{"formula": "AlN", "case": "C_N–B_Al center, charge +2, spin 1/2, about Cs symmetry, nucleus: Al with 4 N at 1.88 to 1.93 Å, 4.97 Å from the atom with the most spin, mean of 2 alike", "xc": "HSE06", "remark": "the isotropic part lacks core polarization", "²⁷Al isotropic hyperfine coupling constant [MHz]": 4.45, "²⁷Al anisotropic hyperfine constant b (A∥ = a + 2b) [MHz]": 0.57}
{"formula": "α-Al2O3", "sg": "R-3c", "case": "Hf on Al's site next to La on Al's site, charge +2, spin 1/2, about C1 symmetry, nucleus: Al with 6 O at 1.77 to 2.23 Å, 2.23 Å from the atom with the most spin", "xc": "DD-PBE0 on HSE06 geometries", "remark": "the isotropic part lacks core polarization", "²⁷Al isotropic hyperfine coupling constant [MHz]": -22.2, "²⁷Al anisotropic hyperfine constant b (A∥ = a + 2b) [MHz]": 0.38}